Simulation summary

Task: estimate the LDA result for CdHgSSe in #17 (1 + 1 superlattice).
Answer: calculated band gap 0.0 eV

Task: estimate the r2SCAN result for NaAgO in #47 (1 + 1 superlattice).
Answer: calculated band gap 0.0 eV